With r2SCAN with spin-orbit coupling, we obtain for PbIn2Te4 (I-4, #82) a r2SCAN spin splitting at the valence band maximum of 64 meV, a r2SCAN spin splitting at the conduction band minimum of 157 meV, a r2SCAN Rashba coefficient αR at the CBM of 1.23 eV Å, a uniaxial spin fraction at the CB edge (r2SCAN) of 50 % and an overall single-axis fraction of the CBM spin texture (r2SCAN) of 50 %. Calculations on Li3SnSb3Te7 (R3, #146) with r2SCAN with spin-orbit coupling yield a r2SCAN spin splitting at the valence band maximum of 33 meV, a r2SCAN spin splitting at the conduction band minimum of 88 meV, a r2SCAN Rashba coefficient αR at the CBM of 1.43 eV Å, a uniaxial spin fraction at the CB edge (r2SCAN) of 98 % and an overall single-axis fraction of the CBM spin texture (r2SCAN) of 39 %. With r2SCAN with spin-orbit coupling, we obtain for Tl2HgI4 (I-42m) a r2SCAN spin splitting at the valence band maximum of 5 meV, an αR (VBM, r2SCAN) of 0.22 eV Å, a fraction of the valence-band-edge spin texture along a single axis (r2SCAN) of 50 %, an overall uniaxial spin fraction at the valence band maximum in r²SCAN of 50 % and a r2SCAN spin splitting at the conduction band minimum of 7 meV. Calculations on NaInAl2Te4 (I422, #97) with r2SCAN with spin-orbit coupling yield a r2SCAN spin splitting at the valence band maximum of 218 meV, a r2SCAN spin splitting at the conduction band minimum of 49 meV and a valley splitting energy at the top of the valence band with the r2SCAN meta-GGA of 218 meV.